Within MACE-MPA-0 (machine-learned potential), AuCuIn$_{4}$ (I422, tetragonal) is found to have a c$_{44}$ of 9.11 GPa.

Within SevenNet-l3i5 (machine-learned potential), CrAuO2 (R-3m) (at 10 GPa) is found to have a c$_{44}$ of 22.07 GPa, a Poisson's ratio (Hill) of 0.408, a polycrystalline longitudinal sound velocity of 4.856 km s⁻¹, a transverse sound velocity v$_{t}$ of the polycrystalline aggregate of 1.913 km s⁻¹ and a Debye temperature from elastic constants of 283.2 K.